Computed values

Compound & Space group & Functional & Remark & Result \\
\hline
MnGa₂S₄ & P3̄m1 & r2SCAN+rVV10 & not the ground state & C44 13.16 GPa; maximum local spin moment 4.422 Bohr magnetons; Poisson's ratio (Hill) 0.265 \\
Cd₃ZnS₂Te₂ & R3m & DFT (PBEsol) & - & C44 13.85 GPa; Poisson's ratio (Hill) 0.350; longitudinal sound velocity v_l (polycrystalline) 3.708 km/s; polycrystalline transverse sound velocity 1.781 km/s; Debye temperature derived from elastic moduli 197.1 K \\